Calculated properties

Compound; Space group; Theory; Remark; Energy of mixing from Ti3Ni2Zn and Hf3Ni2Zn in the P4/mmm structure [meV/atom]
Hf5TiNi4Zn2; I4/mmm, No. 139; GAM; doubtful: it includes the strain energy of another functional's geometry; 16.53
HfTi5Ni4Zn2; I4/mmm, No. 139; r2SCAN; doubtful: the cell and its end members may not have kept one structure; -10.25